Computed values

1. NaRuOBr4 in C2/m, No. 12: hybrid DFT (HSE06) calculated band gap 0.00 eV